Crystal, Case, Theory, Remark, Unit cell parameter a [Å], Cell parameter along the b axis [Å], Lattice parameter c [Å], Vf.u. [Å³]
ZnO with the sodium chloride structure, "stress-free, space group Fm-3m, pseudocubic axes a ≤ b ≤ c", DFT (LDA), this method missed its lab check, 4.217, 4.217, 4.217, 18.74